PBEsol + Landauer transport run on Cl at the Σ7 (213̄0)[0001] STGB in hcp Ru, substituting for Ru, 1.64 solute atoms per nm² (remark: the same calculation in r2SCAN missed its lab check on pure metals' clean boundaries) finished: excess specific resistance relative to the clean boundary = 0.18 fΩ m², area-normalized resistance = 0.760 fΩ m², average reflection probability R = 52.6 %, conductance per area from the Landauer formula = 0.6918 ×10¹⁵ S/m²
PBEsol + Landauer transport run on C solute in an interstitial site of the asymmetric Σ17 (61.9°) (1 5̄ 5)/(7̄ 1̄ 1) grain boundary of bcc Mo, site ranked 48 of 64 from the most stable by a learned potential, 0.71 solute atoms per nm² (remark: the same calculation in r2SCAN missed its lab check on pure metals' clean boundaries) finished: excess specific resistance relative to the clean boundary = 0.064 fΩ m², area-normalized resistance = 0.963 fΩ m², 1 − T̄ for electrons incident from the (1 5̄ 5) grain (T̄ = mean transmission probability) = 53.3 %, 1 − T̄ for electrons incident from the (7̄ 1̄ 1) grain (T̄ = mean transmission probability) = 55.6 %, conductance per area from the Landauer formula = 0.5660 ×10¹⁵ S/m²